First-principles data

Ti₄SbN₂S in P6̄m2 by DFT-r2SCAN => Re ε_r at 633 nm wavelength -2.0, imaginary relative permittivity (2nk) at 633 nm 19
L12 Cu₃Al by DFT-r2SCAN => unscreened plasma frequency 9.27 eV, root-mean-square Fermi velocity 11.9 ×10⁵ m/s, interconnect figure of merit ρλ 6.91 ×10⁻¹⁶ Ω m²
SrLa₂BeO₅ in Pna2₁ by DFT-r2SCAN => E_hull 0.0 meV atom⁻¹, atomization energy per atom 6.48 eV atom⁻¹, mass per unit volume 6.31 g/cm3
Sc₂B₃C₂ in Cmmm by DFT-r2SCAN => number of 3d electrons per scandium atom in filled states 1.8, E_F-referenced center of mass of the occupied Sc 3d partial DOS -3.08 eV, number of 2p electrons per boron atom in filled states 2.5, E_F-referenced center of mass of the occupied B 2p partial DOS -5.42 eV, number of 2p electrons per carbon atom in filled states 3.5, E_F-referenced center of mass of the occupied C 2p partial DOS -4.93 eV
MnCr2Se4 in Fd-3m by r²SCAN with spin–orbit coupling => net spin magnetization 0.85 T
Ti₄Zn₃Al₂ in C2/m by DFT-r2SCAN => ΔH_f -0.24 eV atom⁻¹
Rb2Ce2MnSe6 in C2/m by r²SCAN+rVV10 => minimum Mn–Se interatomic distance 2.75 angstrom, minimum Ce–Se interatomic distance 2.85 angstrom, minimum Rb–Se interatomic distance 3.42 angstrom
ScRh₂ in Fd3̄m by DFT-r2SCAN => ΔH_f -0.73 eV atom⁻¹
HoAuIn in P6̄2m by DFT-r2SCAN => ρ × λ (worst axis) 74.3 ×10⁻¹⁶ Ω m²
Co₂Ni₅Pd₂ in C2/m by DFT-r2SCAN => ⟨q_Bader⟩(Co) 0.29 e, ⟨q_Bader⟩(Ni) 0.04 e, ⟨q_Bader⟩(Pd) -0.40 e
HfCoP in Pnma by DFT-r2SCAN => Hf-5d N(E_F) per eV per Hf atom 0.086, Co-3d N(E_F) per eV per Co atom 0.19, P-3p N(E_F) per eV per P atom 0.024
ScAgGe in P6̄2m by DFT-r2SCAN => ⟨q_Bader⟩(Sc) 1.58 e, ⟨q_Bader⟩(Ag) -0.49 e, ⟨q_Bader⟩(Ge) -1.09 e